orthorhombic Hg1 S3 Se3 Zn5 (No. 25), V$_{Se}^{0}$ (site 2 of 3), 24 atoms per supercell, pure elements as reference by SevenNet-0+D3(BJ) (machine-learned potential) → E$_{f}$ 3.3 eV
monoclinic Ge7 Y4 (No. 4), V$_{Ge}^{0}$ (site 1 of 4), supercell of 44 atoms, under yttrium-rich conditions by SOGGA (remark: doubtful: it includes the strain energy of another functional's geometry) → E$_{f}$ -0.6 eV